First-principles data

bulk GaSb (F-43m) in which 1.56% of the gallium sites are occupied by germanium (impurity density 2.7×10²⁰ cm⁻³), neutral dopant repeated periodically, cell clamped at the dopant-free r2SCAN+rVV10 lattice, SO coupling ignored by TASK on r²SCAN geometries (remark: not checked against measurements; the sampled k-points may miss some valleys) => Fermi level referenced to the CBM in the charged, jellium-compensated undoped cell with as many conduction electrons 0.427 eV
BAs (F-43m) with Si on 1.56% of the B sites (5.7×10²⁰ cm⁻³), periodic array of neutral dopants, at the undoped r2SCAN lattice, no spin-orbit coupling by LAK on r²SCAN geometries (remark: not checked against measurements) => Fermi energy measured from the bottom of the conduction band 0.185 eV
HfS2 (P-3m1) with 1.04% of the S sites occupied by Br (3.1×10²⁰ cm⁻³), layered bulk crystal, periodic neutral dopants, pristine r2SCAN+rVV10 cell, no SOC by TASK on r²SCAN+rVV10 geometries (remark: not checked against measurements) => Fermi level referenced to the CBM in the charged, jellium-compensated undoped cell with as many conduction electrons 0.074 eV
anatase TiO2 (I41/amd) with Ta at 1.56% of the Ti positions and a dopant density of 4.6 × 10²⁰ /cm³, periodic dopants in charge state q = 0, undoped lattice parameters from r2SCAN, w/o SOC by LAK on r²SCAN geometries (remark: not checked against measurements) => Fermi level referenced to the CBM in the charged, jellium-compensated undoped cell with as many conduction electrons 0.206 eV
cubic ZnS (F-43m) with Cl on 3.12% of the S sites (8.0×10²⁰ cm⁻³), periodic array of neutral dopants, at the undoped r2SCAN lattice, no spin-orbit coupling by HSE06 on r²SCAN geometries (remark: not checked against measurements; the sampled k-points may miss some valleys) => Fermi energy measured from the bottom of the conduction band 1.033 eV
2H-MoSe2 (P63/mmc) with Re on 4.17% of the Mo sites (6.7×10²⁰ cm⁻³), bulk layered crystal, periodic array of neutral dopants, at the undoped r2SCAN+rVV10 lattice, no spin-orbit coupling by HSE06 on r²SCAN+rVV10 geometries (remark: not checked against measurements) => Fermi level relative to the conduction band minimum in the rigid-band model of the undoped host with the same number of electrons 0.142 eV, g(EF) of the undoped host in the rigid-band model at equal electron concentration 7.4e+21 per eV per cm³
4H-SiC (P63mc) with Bi on 1.56% of the C sites (7.6×10²⁰ cm⁻³), periodic array of neutral dopants, site beside 4 Si (hexagonal), at the undoped r2SCAN lattice, site symmetry 3m, no spin-orbit coupling by TASK on r²SCAN geometries (remark: not checked against measurements; another form is close in energy, and other methods may prefer it) => Fermi level relative to the conduction band minimum in the rigid-band model of the undoped host with the same number of electrons 0.336 eV, g(EF) of the undoped host in the rigid-band model at equal electron concentration 5.2e+21 per eV per cm³
InGaZnO4:Ta (R3m, 11.1% substitution on the Zn site, [Ta] = 1.4×10²¹ cm⁻³), Ga and Zn on separate crystal planes, periodically arranged neutral dopants, cell fixed to the undoped r2SCAN one, site point group m, spin-orbit interaction omitted by TASK on r²SCAN geometries (remark: not checked against measurements; another form is close in energy, and other methods may prefer it) => Fermi level referenced to the CBM in the charged, jellium-compensated undoped cell with as many conduction electrons 1.813 eV
Br-doped cubic ZnS (F-43m) with 3.12% of the S sites substituted (8.0×10²⁰ cm⁻³), periodic dopants in charge state q = 0, undoped lattice parameters from r2SCAN, w/o SOC by TASK on r²SCAN geometries (remark: not checked against measurements) => Fermi level relative to the conduction band minimum in the rigid-band model of the undoped host with the same number of electrons 0.859 eV, g(EF) of the undoped host in the rigid-band model at equal electron concentration 4.5e+21 per eV per cm³
InN:Ge (P6₃mc) with [Ge] = 4.5×10²⁰ cm⁻³ (1.39% of In sites), periodic dopants in charge state q = 0, undoped lattice parameters from r2SCAN, w/o SOC by TASK on r²SCAN geometries (remark: not checked against measurements) => Fermi level referenced to the CBM in the charged, jellium-compensated undoped cell with as many conduction electrons 1.181 eV
Se-doped 3C-SiC (F-43m, 7.6×10²⁰ cm⁻³, 1.56% of C sites substituted), periodic dopants in charge state q = 0, undoped lattice parameters from r2SCAN, w/o SOC by r²SCAN (remark: not checked against measurements; the Fermi level is uncertain) => Fermi energy measured from the bottom of the conduction band 0.549 eV
GaP (F-43m) with Si on 3.12% of the Ga sites (7.7×10²⁰ cm⁻³), periodic array of neutral dopants, at the undoped r2SCAN lattice, no spin-orbit coupling by r²SCAN (remark: not checked against measurements; the sampled k-points may miss some valleys) => Fermi level referenced to the CBM in the charged, jellium-compensated undoped cell with as many conduction electrons 0.216 eV
heavily Si-doped InAlP2 (P-4m2) with 3.12% substitution on the In sublattice (3.4×10²⁰ cm⁻³), ordered alloy, periodically repeated neutral dopants, lattice constants fixed at the undoped r2SCAN values, no SOC by LAK on r²SCAN geometries (remark: not checked against measurements) => Fermi level relative to the conduction band minimum in the rigid-band model of the undoped host with the same number of electrons 0.172 eV, g(EF) of the undoped host in the rigid-band model at equal electron concentration 3.7e+21 per eV per cm³
InSb (F-43m) with Ge on 3.12% of the In sites (4.5×10²⁰ cm⁻³), periodic array of neutral dopants, at the undoped r2SCAN+rVV10 lattice, no spin-orbit coupling by LAK on r²SCAN geometries (remark: not checked against measurements; the sampled k-points may miss some valleys) => Fermi level referenced to the CBM in the charged, jellium-compensated undoped cell with as many conduction electrons 0.860 eV
Br-doped cubic ZnS (F-43m) with 1.56% of the S sites substituted (4.0×10²⁰ cm⁻³), periodic dopants in charge state q = 0, undoped lattice parameters from r2SCAN, w/o SOC by LAK on r²SCAN geometries (remark: not checked against measurements) => Fermi energy measured from the bottom of the conduction band 0.672 eV
heavily tellurium-doped InN (P63mc, 6.25% of the nitrogen replaced, 2.0×10²¹ dopant atoms/cm³), periodic dopants in charge state q = 0, undoped lattice parameters from r2SCAN, w/o SOC by TASK on r²SCAN geometries (remark: not checked against measurements) => Fermi energy measured from the bottom of the conduction band 1.963 eV
anatase TiO2 (I41/amd) with H at 1.56% of the O positions and a dopant density of 9.1 × 10²⁰ /cm³, periodic dopants in charge state q = 0, undoped lattice parameters from r2SCAN, w/o SOC by r²SCAN (remark: not checked against measurements) => Fermi level relative to the conduction band minimum in the rigid-band model of the undoped host with the same number of electrons 0.317 eV, g(EF) of the undoped host in the rigid-band model at equal electron concentration 5.3e+21 per eV per cm³
In2O3 (Ia-3) with Ti on 1.56% of the In sites (4.8×10²⁰ cm⁻³), periodic array of neutral dopants, site beside 6 O, at the undoped r2SCAN lattice, site symmetry 2, no spin-orbit coupling by TASK on r²SCAN geometries (remark: not checked against measurements; another form is close in energy, and other methods may prefer it) => Fermi level relative to the conduction band minimum in the rigid-band model of the undoped host with the same number of electrons 0.758 eV, g(EF) of the undoped host in the rigid-band model at equal electron concentration 1.1e+21 per eV per cm³
rutile GeO2 (P42/mnm) with Cl/(Cl+O) = 1.04% (7.5×10²⁰ cm⁻³), periodic dopants in charge state q = 0, undoped lattice parameters from r2SCAN, w/o SOC by TASK on r²SCAN geometries (remark: not checked against measurements) => Fermi level relative to the conduction band minimum in the rigid-band model of the undoped host with the same number of electrons 0.834 eV, g(EF) of the undoped host in the rigid-band model at equal electron concentration 1.6e+21 per eV per cm³
bulk AlP (F-43m) in which 3.12% of the phosphorus sites are occupied by tellurium (impurity density 7.6×10²⁰ cm⁻³), periodic dopants in charge state q = 0, undoped lattice parameters from r2SCAN, w/o SOC by HSE06 on r²SCAN geometries (remark: not checked against measurements; the Fermi level is uncertain) => Fermi energy measured from the bottom of the conduction band 0.331 eV
α-Ga2O3 (R-3c) with Ta on 1.56% of the Ga sites (6.5×10²⁰ cm⁻³), periodic array of neutral dopants, at the undoped r2SCAN lattice, site symmetry 1, no spin-orbit coupling by r²SCAN (remark: not checked against measurements; another form is close in energy, and other methods may prefer it) => Fermi energy measured from the bottom of the conduction band 0.869 eV
Te-doped AlSb (F-43m, 6.25% of Sb sites substituted, 1.1×10²¹ cm⁻³), neutral dopant repeated periodically, cell clamped at the dopant-free r2SCAN+rVV10 lattice, SO coupling ignored by r²SCAN (remark: not checked against measurements; the sampled k-points may miss some valleys) => Fermi energy measured from the bottom of the conduction band 0.261 eV
heavily bromine-doped In2O3 (Ia-3) with 4.17% oxygen-site substitution (1.9×10²¹ cm⁻³), periodic dopants in charge state q = 0, undoped lattice parameters from r2SCAN, w/o SOC by LAK on r²SCAN geometries (remark: not checked against measurements) => Fermi level referenced to the CBM in the charged, jellium-compensated undoped cell with as many conduction electrons 1.660 eV
Zn2SnO4 (P4122):Mo_Zn 6.25%, 1.5×10²¹ cm⁻³, r2SCAN cell dimensions of the dopant-free crystal, periodic neutral dopants on 6-coordinate sites with O ligands, spin-orbit effects excluded by HSE06 on r²SCAN geometries (remark: not checked against measurements) => Fermi energy measured from the bottom of the conduction band 1.390 eV